DFT-r2SCAN predicts that CrGaSe8V3 in R3m has a Cr quadrupolar coupling constant CQ (absolute value) of 1.21 MHz, a position of the highest-frequency peak in the chromium NQR spectrum of 0.606 MHz, a zz component of the V electric-field-gradient tensor in its principal axis system of 2.41 ×10²¹ V/m², an asymmetry parameter η of the V EFG tensor of 0.90, a V quadrupolar coupling constant CQ (absolute value) of 3.03 MHz and a position of the highest-frequency peak in the vanadium NQR spectrum of 0.592 MHz.
r²SCAN+U gives Li3MnO6Sb in C2 a b-axis hole mass mh,b of 4.1 m_0, a hole effective mass mh* at 13° to the [101] axis of 4.4 m_0 and a hole effective mass mh* at 13° to the [10−1] axis of 14 m_0.
DFT-r2SCAN predicts that AuBaMg4 in Pmma has a zz component of the Ba electric-field-gradient tensor in its principal axis system of -5.07 ×10²¹ V/m², an asymmetry parameter η of the Ba EFG tensor of 0.88, a Ba quadrupolar coupling constant CQ (absolute value) of 28.9 MHz and a position of the highest-frequency peak in the barium NQR spectrum of 16.2 MHz.
DFT-r2SCAN predicts that KAu4In6 in P-6m2 has a DOS(EF) (with SOC) of 0.30 per eV per atom.